AsGeNb in #129 was studied in DFT (r2SCAN), where its formation energy per atom equals -0.51 eV per atom.
Within DFT (r2SCAN), Li7Pb2 in #164 is found to have a formation energy per atom of -0.38 eV per atom.